At the HSE06 (relaxed in HSE06) level, hydrogen interstitial (H_i) in amorphous In-Si oxide with In:Si = 14:1 (152-atom model no. 3) (remark: a learned potential made the glass; the activation energy is too high, to judge by measurements on In-Ga-Zn oxides) shows a minimax barrier for long-range diffusion starting at the lowest-energy site, charge state +1 of 1.25 eV.